First-principles data

At the DFT (r2SCAN) level, the (100) surface of MgFe4Sn6 (space group I-42m) (9.8 Å film) shows a magnetic moment of 0.90 μ_B/atom. According to DFT (r2SCAN), La2Y2O (space group P4/mmm) has a N(E) within ~0.4 eV of EF of 0.936 states/eV per atom.